Computed values

| compound | space group | method | remark | formation enthalpy [eV/atom] |
|---|---|---|---|---|
| Cr2Sn | I4/mmm | HSE06 hybrid DFT | - | 1.0 |
| Mo2PtNi | Pmm2 | HSE06 hybrid DFT | - | -0.1 |
| ordered Mg0.2Cd0.2Zn0.6Se | R3m | r2SCAN+D3(BJ) | doubtful: it includes the strain energy of another functional's geometry | -0.9 |
| K2PbI4 | C2/m | BLYP | - | -1.2 |